Calculated properties

## Ba2BiPtO6 (Fm-3m)
GGA-PBEsol results
crystal density: 8.60 g cm⁻³
electronic DOS g(E_F): 0.80 per eV per atom

## BaAcTl2 (P4/mmm)
r²SCAN results
crystal density: 8.75 g cm⁻³
formation energy with respect to competing phases: 39 meV atom⁻¹
cohesion energy: 2.91 eV per atom
electronic DOS g(E_F): 0.86 per eV per atom

## YSbO3 (P21/c)
r2SCAN+rVV10 results
crystal density: 5.31 g cm⁻³
formation energy with respect to competing phases: 79 meV atom⁻¹
cohesion energy: 5.83 eV per atom

## TlBiS2 (thallium bismuth disulfide) (#160)
r²SCAN results
crystal density: 7.18 g cm⁻³
formation energy with respect to competing phases: 12 meV atom⁻¹
cohesion energy: 3.05 eV per atom